First-principles data

PBEsol predicts that an isolated Mo atom adsorbed at the B-type ledge of Os(0001) (triangular microfacet geometry) (remark: the same calculation in r2SCAN+rVV10 missed its lab check on metal adatoms) has an adsorption energy at the step's foot, from the free atom (negative if bound) of -6.768 eV. r²SCAN+rVV10 gives a single Pt adatom at a close-packed step on vicinal Ta(110) (remark: this method missed its lab check on metal adatoms; the slab's magnetism may be an artefact) an adsorption energy at the step's foot, from the free atom (negative if bound) of -8.016 eV. PBEsol gives an isolated Sb atom adsorbed at the B-type ledge of Pd(111) (triangular microfacet geometry) (remark: not checked against measurements; the program warned about an electronic state) an adsorption energy at the step's foot, from the free atom (negative if bound) of -5.865 eV. RPBE predicts that an isolated Fe atom adsorbed at the B-type ledge of Ag(111) (triangular microfacet geometry) (remark: the same calculation in r2SCAN+rVV10 missed its lab check on metal adatoms) has an adsorption energy at the step's foot, from the free atom (negative if bound) of -2.420 eV. RPBE predicts that an isolated Nb atom adsorbed at the B-type ledge of Al(111) (triangular microfacet geometry) (remark: the same calculation in r2SCAN+rVV10 missed its lab check on metal adatoms; a lower site may have been missed; the adatom is metastable, as it's lower once it enters or rearranges the surface; the adatom is partly embedded, or the surface buckles under it) has an adsorption energy at the step's foot, from the free atom (negative if bound) of -4.954 eV. PBEsol predicts that the isolated W adatom on Hf(0001) at an A step (square microfacet) (remark: the same calculation in r2SCAN+rVV10 missed its lab check on metal adatoms; the adatom is metastable, as it's lower once it enters or rearranges the surface) has an adsorption energy at the step's foot, from the free atom (negative if bound) of -7.613 eV. r²SCAN+rVV10 predicts that an isolated Cr atom adsorbed at the B-type ledge of Pt(111) (triangular microfacet geometry) (remark: this method missed its lab check on metal adatoms; the slab's magnetism may be an artefact) has an adsorption energy at the step's foot, from the free atom (negative if bound) of -4.334 eV. PBEsol gives an isolated Mg atom adsorbed at the B-type ledge of Zn(0001) (triangular microfacet geometry) (remark: the same calculation in r2SCAN+rVV10 missed its lab check on metal adatoms) an adsorption energy at the step's foot, from the free atom (negative if bound) of -1.643 eV. r²SCAN+rVV10 predicts that an isolated Cr atom adsorbed at the B-type ledge of Rh(111) (triangular microfacet geometry) (remark: this method missed its lab check on metal adatoms; the slab's magnetism may be an artefact) has an adsorption energy at the step's foot, from the free atom (negative if bound) of -3.949 eV. RPBE predicts that the isolated Cr adatom on Ru(0001) at an A step (square microfacet) (remark: the same calculation in r2SCAN+rVV10 missed its lab check on metal adatoms; functionals disagree on its spin) has an adsorption energy at the step's foot, from the free atom (negative if bound) of -3.554 eV. RPBE predicts that an isolated Fe atom adsorbed at the B-type ledge of Cu(111) (triangular microfacet geometry) (remark: the same calculation in r2SCAN+rVV10 missed its lab check on metal adatoms) has an adsorption energy at the step's foot, from the free atom (negative if bound) of -3.039 eV. PBEsol gives a single In adatom at a close-packed step on vicinal Mo(110) (remark: the same calculation in r2SCAN+rVV10 missed its lab check on metal adatoms) an adsorption energy at the step's foot, from the free atom (negative if bound) of -4.071 eV. RPBE gives a single Ru adatom at a close-packed step on vicinal V(110) (remark: the same calculation in r2SCAN+rVV10 missed its lab check on metal adatoms; the program warned about an electronic state) an adsorption energy at the step's foot, from the free atom (negative if bound) of -6.739 eV. RPBE gives the isolated Au adatom on Ti(0001) at an A step (square microfacet) (remark: the same calculation in r2SCAN+rVV10 missed its lab check on metal adatoms) an adsorption energy at the step's foot, from the free atom (negative if bound) of -4.045 eV.